HSE gives an N dangling bond (backed by two Si) with added H near the interface of Si3N4 on the polar faces of Al0.25Ga0.75N (3.3 Å into the amorphous Si3N4 from interface 1, the metal face, (0001), of Al0.25Ga0.75N against Si3N4) (remark: one site in one model; the defect moves or rebonds away from this site; a lower structure may be missing; not checked against measurements) a H binding energy (positive if bound) relative to interstitial H 5.7 Å into amorphous Si$_3$N$_4$, Fermi level at mid-gap of Al$_{0.25}$Ga$_{0.75}$N of 1.32 eV and a H binding energy (positive if bound) relative to interstitial H 5.7 Å into amorphous Si$_3$N$_4$, Fermi level at the CBM of Al$_{0.25}$Ga$_{0.75}$N of -1.22 eV.